DFT results

- TaWCo3Al3 [Pmm2, no. 25]: v2-sregTM magnetic moment 0.34 μB/atom
- Y2FeC [Immm, no. 71], nonmagnetic calculation: r2SCAN-L calculated band gap 0.00 eV